[r²SCAN] Mg₂HgCdS₄ in No. 25: V/N = 24.0 Å^3/atom
[r2SCAN+rVV10] BaPt₃Zn₂ in No. 191, (202̄1) surface: surface energy = 1.43 J m-2
[r²SCAN] CrFe3Si4 in Im-3m: compression modulus = 251 GPa
[r2SCAN+U] Ni₉O₁₀ in No. 2: Λ50 (r2SCAN+U phonon BTE, 300 K) = 59.2 nm, four-phonon contribution to the total scattering rate of heat-carrying phonons at 300 K (BTE, r2SCAN+U) = 3.0 %, gain in phonon thermal conductivity at 300 K with a single isotope per element (r2SCAN with a Hubbard U) = 1.7 %